TiGe2O6 in C2/c, Cl on O's site, site 8f at 0.13 0.48 0.94, in the growth that favours it most by r2SCAN with HSE06 band edges (remark: further charges may be stable) => formation energy with Fermi level at valence band top (charge +1) -2.29 eV, formation energy with Fermi level at valence band top (charge 0) 1.63 eV, formation energy with Fermi level at valence band top (charge -1) 5.92 eV
Li3TlTiS4 in P-43m, V_S defect, at the defect's most favorable μ limit by r2SCAN+rVV10 with HSE06 band edges (remark: further charges may be stable) => formation energy with Fermi level in mid gap 2.29 eV
Sc3ZrSb4 in Cmmm, (010) surface, ending in ScZrSb2 over Sc2Sb2 by r2SCAN+rVV10 => work function 3.89 eV
TlYTe2 in R-3m, (10-14) slab, outermost layer Te, subsurface TlY by r2SCAN+rVV10 => computed gap at face 0.77 eV
Mg3ZnSe4 in P-43m, (110) surface, ending in Mg2Se2 over MgZnSe2, from the bulk band edges by r2SCAN+rVV10 => electron affinity 3.52 eV
AgBi2InS5 in Cmc2_1, Sn_In defect by r2SCAN with HSE06 band edges => zero phonon line (hole capture at charge -1) 0.98 eV, relaxation energy (hole capture at charge -1) 0.38 eV, mean phonon energy (hole capture at charge -1) 26 meV, lower bound on the Huang Rhys factor (hole capture at charge -1) 14.4, classical barrier to nonradiative capture (hole capture at charge -1) 0.24 eV, emission peak if radiative (hole capture at charge -1) 0.60 eV
InSiP3 in Pnma, S on P's site, site 4c at 0.13 0.25 0.1, in the growth that favours it most by r2SCAN with HSE06 band edges => formation energy with Fermi level at valence band top (charge +1) 0.45 eV, formation energy with Fermi level at valence band top (charge 0) 0.95 eV, formation energy with Fermi level at valence band top (charge -1) 1.64 eV
diamond cubic Si, Se_Si-Sn_Si complex by DFT (r2SCAN) => transition level above valence band (+2/+1) 0.29 eV, transition level above valence band (+1/0) 0.63 eV
MoO3 in Cmcm by r2SCAN+rVV10 => computed layer band gap 0.36 eV, computed layer least direct gap 1.28 eV
HfZrO4 in Pc, W on Hf's site next to Y on Zr's site, an ordered alloy by hybrid DFT (HSE06) (remark: some electrons of W_Hf–Y_Zr(-5) may be the host's own) => net spin moment (charge -5) 0 μB
BiScO3 in R3c by r2SCAN with HSE06 band edges => p type limit above valence band 1.19 eV, n type limit below conduction band 1.43 eV
Mo2SeS3 in P3m1, Se vacancy, in the growth that favours it most by r2SCAN+rVV10 with HSE06 band edges => formation energy with Fermi level in mid gap 1.48 eV
UBrClF in R3m by r2SCAN+rVV10 => layer thickness between outermost nuclei 3.70 Å, layer strain when freed 0.0 %, layer spacing in the crystal 6.63 Å, shortest contact between layers 3.79 Å
Tb3WO6(BO3) in P6_3, Mg_Tb defect, at the defect's most favorable μ limit by r2SCAN with HSE06 band edges (remark: further charges may be stable) => formation energy with Fermi level in mid gap 1.22 eV
Ge2SiAs3 in C2/m, P_As defect, Wyckoff position 4i (0.04, 0, 0.33), at the chemical potential limit that most favours the defect by r2SCAN+rVV10 with HSE06 band edges => formation energy with Fermi level in mid gap 0.11 eV
LiNbF6 in R-3, (01-12) slab, outermost layer F, subsurface 2 F by DFT (r2SCAN) => filled surface states above valence top 0.18 eV, tensile surface stress averaged over directions 0.1 N/m
GaSe2 in P1, Sb on Se's site, site 1a at 0.4 0.49 0.43 by r2SCAN+rVV10 with HSE06 band edges => emission width at 300 K (hole capture at charge -1) 0.33 eV
MgGeO3 in Pbca, interstitial H, in the growth that favours it most by r2SCAN with HSE06 band edges => formation energy with Fermi level at valence band top (charge +1) -2.32 eV, formation energy with Fermi level at valence band top (charge -1) 6.12 eV
Co21Ga2B6 in Fm-3m, (1 0 0) slab, outermost layer half a layer of Ga, subsurface B by DFT (r2SCAN) => surface energy 2.36 J/m²
CdZn2Te3 in Cc, Te_Cd defect by r2SCAN+rVV10 with HSE06 band edges => emission width at 300 K (hole capture at charge -1) 0.44 eV
NaH2AsO4·H2O in P2_1/m, (1 0 1) slab, outermost layer half a layer of H, subsurface 2 O, from the bulk band edges by hybrid DFT (HSE06) => electron affinity 2.31 eV
monoclinic HfO2 in P21/c, Sr on Hf's site next to Zr on Hf's site by hybrid DFT (HSE06) (remark: the host may rearrange around Sr_Hf(0)) => binding energy (positive if they attract) (Sr_Hf(0) + Zr_Hf(0) → Sr_Hf–Zr_Hf(0)) -0.45 eV
SbO(PO4) in C2/c, (110) surface, ending in O over P, from the bulk band edges by hybrid DFT (HSE06) => ionization potential 12.21 eV
ScZn12 in I4/mmm, (1 0 0) slab, outermost layer Zn, subsurface Zn and 4 Zn by DFT (r2SCAN) => work function 4.31 eV
CdSnBr4 in C2/m by r2SCAN+rVV10 => computed least direct gap with spin-orbit coupling 2.85 eV
SbF5 in C2/c, (5 1 0) slab, outermost layer F (out of 5 F), subsurface 2 F (out of 5 F), 3 F (out of 5 F), 2 Sb, 4 F (out of 5 F) and 5 F, from the bulk band edges by hybrid DFT (HSE06) => electron affinity 5.91 eV
CoSb2O6 in P4_2/mnm, (0 0 1) slab, outermost layer SbO2, subsurface SbO2, from the bulk band edges by hybrid DFT (HSE06) => electron affinity 4.43 eV
C8H12MnN10O2 in Cc, (0 1 0) slab, outermost layer H, subsurface H, H, H, 2 C, NH, N (out of ON2), C, C, H, N, ON (out of ON2), N, Mn and H, from the bulk band edges by r2SCAN+rVV10 => electron affinity 1.52 eV
ZrVO4 in C2/m, (001) surface, ending in O over O and ZrV, from the bulk band edges by hybrid DFT (HSE06) => ionization potential 7.57 eV
VNi3Al2 in P4/mmm, neutral v_Ni defect, nickel-rich environment, lattice site 1d at (x, y, z) = (0.5, 0.5, 0.5) by DFT (r2SCAN) => unrelaxed formation energy 1.30 eV, change of net moment 0.0 μB
4H-SiC in P6_3mc, Cl_C-N_C complex by DFT (r2SCAN) (remark: Cl_C–N_C(+4) may not be converged) => transition level above valence band (+4/+3) 0.82 eV
CuGaTeS in Cc, (1 1 -1) slab, outermost layer Cu, subsurface S and, on the other side, outermost layer Te, subsurface Ga by DFT (r2SCAN) => mean surface energy 0.42 J/m², mean tensile surface stress averaged over directions 0.0 N/m